r²SCAN gives layer-ordered wurtzite GaN with Sc on 50% of cation sites, filling one basal plane after the next adjacent one (no applied stress or strain, modeled with a Ga₂₄Sc₂₄N₄₈ cell) (remark: the same calculation in r2SCAN+rVV10 missed its lab check) an optical permittivity perpendicular to c of 5.99 and an optical permittivity along c of 5.91.

r2SCAN+rVV10 gives one He atom in Si₂₇C₁₈O₄₅H₅₄ model of organosilicate glass (SiCOH) with a methyl-to-silicon ratio of 2:3 (bottleneck in one glass cell, ring composition 13 Si + 13 O, center-to-nearest-atom distance 1.48 Å in the unperturbed host, shortest contact r(He···H) = 2.21 Å) (remark: the glass is a bond-switching model) a length of the hop over the barrier of 4.9 Å, a largest net move of an atom of the glass in the hop over the barrier of 0.9 Å, a barrier of that single hop from its shallower side (at coarser settings) of 0.11 eV and a barrier of that single hop from its deeper side (at coarser settings) of 0.20 eV.

CCSD(T)//ωB97X-D3(BJ) predicts that cleavage of the ZnCl₂–C₂H₄ bond in gas-phase ZnCl₂(C₂H₄) (remark: not checked against measurements) has a bond dissociation energy at 0 K of 0.36 eV.

ωB97X-D3(BJ) predicts that gaseous GaF3(OMe2)⁻ (doublet, in loosely held pieces, anion of: (dimethyl ether)trifluorogallium) has a Hirshfeld charge on the Ga atom of 0.26 e, a Hirshfeld charge on each F atom of -0.39 e, a Hirshfeld spin population on the Ga atom of 0.79 and a Hirshfeld spin population on each F atom of 0.07.

HSE predicts that a carbon-vacancy complex (V_Si–C_Si) in diamond cubic silicon (Fd3̄m) (net spin moment: 1 μB for charge -1, 0 μB for charge -2) (remark: the spin is unsure; such energies were too low in their lab check) has a vertical photoionization energy (electron release from charge -2) of 0.41 eV and a vertical emission energy if radiative (hole capture at charge -2) of 0.73 eV.

LAK on r2SCAN geometries predicts that an In atom (bonded to 5 O and 1 H; to 6 O without the defect; 2.03 Å from the defect) at an O vacancy holding one H (charge -1; as H on metal; the missing O was bonded to 2 In and 2 Zn; nearest metals Zn at 1.6 Å, Zn at 2.2 Å, In at 2.3 Å, In at 2.6 Å and Zn at 3.1 Å) in amorphous InGaZnO₄ (remark: such values missed their lab check, which had only other elements; a learned potential made the glass; it may ionize in a larger cell; metals trap two of the electrons, and in HSE06 such forms are almost never as stable as charge +1; includes a lasting rearrangement of the glass) has a quadrupole coupling C_Q of ¹¹⁵In of 243 MHz.

scalar-relativistic PBE0 gives an isolated pair of neutral N and In atoms (lowest electronic state found, head-on collision, by centre-of-mass energy) (remark: not checked against measurements) a distance of closest approach (at 1 eV) of 1.619 Å, a distance of closest approach (at 3 eV) of 1.511 Å, a distance of closest approach (at 10 eV) of 1.327 Å, a distance of closest approach (at 30 eV) of 1.116 Å, a distance of closest approach (at 100 eV) of 0.863 Å and a distance of closest approach (at 300 eV) of 0.649 Å.

DD-PBE0 on HSE06 geometries gives interstitial C in zinc-blende GaAs (F-43m) (charge 0, spin 1, about Cs symmetry, nucleus: As with 4 Ga at 2.42 to 2.46 Å, 4.92 Å from the atom with the most spin, mean of 2 alike) (remark: the isotropic part lacks core polarization) an isotropic ⁷⁵As hyperfine coupling a of 32.2 MHz and an axial ⁷⁵As hyperfine coupling b (A∥ = a + 2b) of 5.53 MHz.

harmonic transition-state theory on RPBE//rev-vdW-DF2 predicts that HCl* → Cl* + H* on I-precovered Rh(111) (6.0 I/nm²) (in-plane cell area 1.01 nm²) (remark: the reactant is unbound in this method, so this means little) has a log10 of the forward rate constant in s⁻¹ (200 °C) of 8.7, a log10 of the forward rate constant in s⁻¹ (300 °C) of 9.2 and a log10 of the forward rate constant in s⁻¹ (400 °C) of 9.6.

r²SCAN gives an O atom (bonded to 3 Ga; 3.49 Å from the defect) at an O vacancy holding two H (charge +2; as one H on metal and a hydroxyl; the missing O was bonded to 3 Ga; nearest metals Ga at 2.0 Å, Ga at 2.2 Å, Ga at 2.6 Å, Ga at 3.2 Å and Ga at 3.4 Å) in amorphous InGaO_x (In/Ga = 1/5) (remark: such values missed their lab check; a learned potential made the glass) a quadrupole coupling C_Q of ¹⁷O of 6.78 MHz and a field-gradient asymmetry η of 0.19.

harmonic transition-state theory on rev-vdW-DF2 gives the conversion of RuO(Me-amd) adsorbed on Ru(101̄5) into surface-bound Ru(Me-amd) and one oxygen adatom (Me-amd: N,N'-dimethylacetamidinate) (remark: this method missed its lab check on barriers) a log10 of the forward rate constant in s⁻¹ (200 °C) of 6.7, a log10 of the forward rate constant in s⁻¹ (300 °C) of 7.8, a log10 of the forward rate constant in s⁻¹ (400 °C) of 8.6 and a log10 of the backward rate constant in s⁻¹ (300 °C, per site at unit coverages) of 4.9.

rev-vdW-DF2 predicts that dissociation of adsorbed SiFCH₃ into SiCH₃* and F* on Si-terminated CoSi₂(111) (remark: not checked against measurements) has a reaction energy (each species adsorbed separately) of 0.16 eV.